Computed values

When Ti₂As [Pnma] is calculated with r2SCAN meta-GGA, the colour parameter L* is 76, the CIE a* is 0.00, the b* (CIELAB color) is 1 and the chroma C* is 1.
We ran r2SCAN meta-GGA on Rh₄CaO₈ [R3̄m] and found that its colour parameter L* is 52, its CIE a* is -3, its b* (CIELAB color) is -11 and its chroma C* is 12.
We ran r2SCAN meta-GGA on Zr2Al5Si [Pbam] and found that its colour parameter L* is 78, its CIE a* is 6, its b* (CIELAB color) is 4 and its chroma C* is 7.
When CaMg2BiN [P4/mmm] is calculated with r2SCAN meta-GGA, the colour parameter L* is 67, the CIE a* is 0.00, the b* (CIELAB color) is -5 and the chroma C* is 5.
When AuAgTeSe₃ [P2₁/m] is calculated with r2SCAN+rVV10, the colour parameter L* is 73, the CIE a* is 2, the b* (CIELAB color) is -1 and the chroma C* is 2.
We ran r2SCAN meta-GGA on Ga₄AuNi₅ [P4/mmm] and found that its colour parameter L* is 76, its CIE a* is 3, its b* (CIELAB color) is 8 and its chroma C* is 8.
We ran r2SCAN meta-GGA on Rh2Sb [Fm-3m] and found that its colour parameter L* is 78, its CIE a* is 4, its b* (CIELAB color) is 14 and its chroma C* is 14.
We ran r2SCAN meta-GGA on IrNiSi₂ [Pmc2₁] and found that its colour parameter L* is 73, its CIE a* is 2, its b* (CIELAB color) is 0.00 and its chroma C* is 2.